Calculations on the complex formed by a B-site vacancy and N-site S in boron nitride [F4̄3m] (charge +1, spin 1/2, about Cs symmetry, nucleus: B with 3 N at 1.53 to 1.55 Å and 1 S at 1.88 Å, 3.1 Å from the atom with the most spin, mean of 2 alike) with HSE (remark: may be spin-contaminated) yield a nuclear quadrupole coupling constant of ¹¹B of 1.17 MHz, a ηQ of 0.27, a spin density integrated over the atom's Voronoi cell of 0.047 electrons, an integrated s spin density inside the atomic PAW sphere of 0.004 electrons and an atomic p spin population ρp (PAW sphere) of 0.029 electrons.

Calculations on the complex formed by Si-site Sn and O-site N in α-quartz silicon(IV) oxide (most stable geometry for each charge state) with HSE (remark: not checked against measurements) yield a relaxation volume for q = -1, EF at the VBM of 17.4 Å3, a V_rel (q = -1, EF = CBM) of 0.6 Å3, a linear strain dependence of the formation energy under in-plane biaxial tension on (001), defect charge -1, Fermi level pinned at the valence band edge of -78 meV/%, a dE_f/dε for uniaxial stress ∥ [100] (ε > 0 in tension, q = -1, EF = E_VBM, min. over orientations) of -63 meV/% and a strain coefficient of the formation energy (tension positive) for uniaxial loading along [100] with free lateral relaxation, most positive over orientations, charge -1, Fermi level at EV of 0 meV/%.

Calculations on a surface Al atom (bonded to 5 O, and to N of the adsorbate; 1.9 Å below the adsorbate-free surface's top heavy atom) beside intact adsorbed EtNH2 on amorphous Al₂O₃ surface at a coverage of 7.2 OH per nm² (surface concentration Γ = 0.90 nm⁻²) with r²SCAN ΔSCF on r²SCAN+rVV10 geometries (remark: one small patch, and a learned potential made the glass; the surface is metastable, as it has a lower form) yield a XPS chemical shift of Al 2p3/2 from the substrate component of 0.51 eV, an Al 2p3/2 initial-state shift vs. the substrate line of 0.42 eV and a relaxation contribution to the Al 2p3/2 chemical shift with respect to the substrate peak of 0.09 eV.

With RPBE//rev-vdW-DF2, we obtain for the reaction SiH2N(C(CH3)(NCH3))(CH3)* → SiHN(C(CH3)(NCH3))(CH3)* + H* on Co/Si-terminated CoSi2(110) an activation energy from the adsorbed reactant of 0.13 eV.

Calculations on an H atom (neighbours Zn at 1.66 Å (which has 3 O), Ga at 1.72 Å (5 O); nearest O at 2.53 and 2.60 Å) at interstitial H (charge -1; as H on metal; nearest metals Zn at 1.7 Å, Ga at 1.7 Å, Zn at 2.7 Å, Zn at 3.0 Å and Zn at 3.1 Å) in gallium zinc oxide (amorphous, 1 Ga per 2 Zn) with HSE06 on r²SCAN geometries (remark: such values missed their lab check, which had only other elements; a learned potential made the glass; usually not the lowest form at this charge) yield a ²H C_Q of 0.076 MHz and an asymmetry parameter η of the electric field gradient tensor of 0.23.

With r²SCAN+rVV10, we obtain for the band of the symmetric C-H stretch of CH3 bonded to N (the lower in wavenumber of 2 such; 2 modes per cell) at the reacting site after the step SiMe2(NMe2)2 → SiMe2(NMe2)* + NMe2* on clean (1̄11) surface of HfO₂ in the monoclinic phase (cell area 1.3 nm²) (remark: such values missed their lab check in r2SCAN+rVV10; the product may have lower forms) an ω_harm (intensity-weighted mean) of 2903 cm^-1, a Morse estimate of the anharmonic vibrational wave number of 2767 cm^-1 and a harmonic frequency with H replaced by D of 2088 cm^-1.

With r²SCAN+rVV10, we obtain for a surface Zr atom (bonded to 6 O; 1.8 Å below the adsorbate-free surface's top heavy atom) beside reacted Hf(NEt2)4 (turned into C16H41HfN4 (with H from the slab, on O)) on hydroxylated monoclinic ZrO2(-111), with 4.5 bridging OH per nm² (coverage 0.56 per nm²) (remark: other products may be lower) a shortest Zr–O bond of 2.09 Å and a longest Zr–O bond length of 2.15 Å.

With optB88-vdW//rev-vdW-DF2, we obtain for the reaction Ru(acac)2(CO)2* → Ru(acac)(CO)2* + acac* on Ru(10-15) precovered with 1.2 acac per nm² (1.69 nm² cell, acac: acetylacetonate) (remark: the same calculation in rev-vdW-DF2 missed its lab check on clean surfaces' barriers; DFT didn't follow the whole path) an activation energy from the adsorbed reactant of 0.51 eV and a TS energy vs. gas-phase reactant of -2.49 eV.